DFT results

A pair made of silicon at the hafnium position and a missing hafnium atom ($\mathrm{Si_{Hf}}$–$\mathrm{V_{Hf}}$) in ferroelectric orthorhombic hafnium oxide was studied in PBE0 (remark: Si_Hf–v_Hf(-4) may not be converged; v_Hf(-4) may not be converged; v_Hf can rearrange into a lower defect), where its E$_{bind}$ ($\mathrm{Si_{Hf}}^{0}$ + $\mathrm{V_{Hf}}^{4-}$ → ($\mathrm{Si_{Hf}}$-$\mathrm{V_{Hf}}$)$^{4-}$, energy cost of separating the pair) equals 1.41 eV.